Computed values

compound & system & theory & remark & Mn–Se nearest-neighbour bond length for charge 0 [Å] \\
\hline
2H-MoSe$_2$ & point defect Mn$_{\mathrm{i}}$ & r2SCAN+rVV10 & this charge state isn't settled & 2.55 \\